Simulation summary

formula	symmetry	system	method	remark	result
aluminium nitride (AlN)	-	C-Zr pair (C$_{\mathrm{N}}$–Zr$_{\mathrm{Al}}$), most favourable atomic arrangement for each defect charge	HSE	not checked against measurements	relaxation volume (charge -1, Fermi level at the valence band top) 13.2 Å³; relaxation volume (charge -1, Fermi level at the conduction band bottom) 6.2 Å³; slope of the formation energy with tensile biaxial strain in the (001) plane (charge -1, Fermi level at the valence band top) -482 meV/%; slope of the formation energy with tensile strain under uniaxial stress along [100] (charge -1, Fermi level at the valence band top, minimum over orientations) -196 meV/%; slope of the formation energy with tensile strain under uniaxial stress along [100] (charge -1, Fermi level at the valence band top, maximum over orientations) -158 meV/%
3C-SiC	F-43m	interstitial S, in the lowest form on its migration path	r²SCAN	depends on the cell's size; not checked against measurements	relaxation volume (charge 0) 18.5 Å³
cubic tantalum monocarbide	-	N-vacancy pair (N$_{\mathrm{C}}$–V$_{\mathrm{C}}$), lowest-energy state along the hop path	r²SCAN	a rival form or path lies close; not checked against measurements	relaxation volume -2.6 Å³
gallium(III) phosphide (GaP)	-	Pt incorporated on the Ga sublattice, most favourable atomic arrangement for each defect charge	DD-r²SCAN	the spin is unsure; not checked against measurements	relaxation volume (charge +1, Fermi level at the valence band top) -1.6 Å³; relaxation volume (charge +1, Fermi level at the conduction band bottom) -4.5 Å³; slope of the formation energy with tensile biaxial strain in the (001) plane (charge +1, Fermi level at the valence band top, minimum over orientations) -55 meV/%; slope of the formation energy with tensile biaxial strain in the (001) plane (charge +1, Fermi level at the valence band top, maximum over orientations) 142 meV/%; slope of the formation energy with tensile strain under uniaxial stress along [110] (charge +1, Fermi level at the valence band top, minimum over orientations) -27 meV/%; slope of the formation energy with tensile strain under uniaxial stress along [110] (charge +1, Fermi level at the valence band top, maximum over orientations) 70 meV/%